Calculated properties

* LaIn₃Bi₂(001) slab [C2/c], film thickness 13.8 Å: r²SCAN (remark: doubtful) mean density of states in a window of roughly ±0.2 eV centred on E_F 0.379 states/eV per atom
* Ag₄Al₃(001) slab [I4/mmm], film thickness 13.9 Å: GGA-PBEsol mean density of states in a window of roughly ±0.2 eV centred on E_F 0.471 states/eV per atom
* HfAgGe₂(101) slab [P4/nmm], film thickness 3.6 Å: r2SCAN+rVV10 mean density of states in a window of roughly ±0.2 eV centred on E_F 0.587 states/eV per atom
* Ca₃Zn₂Si₄(010) slab [C2/m], film thickness 8.2 Å: GGA-PBEsol mean density of states in a window of roughly ±0.2 eV centred on E_F 0.392 states/eV per atom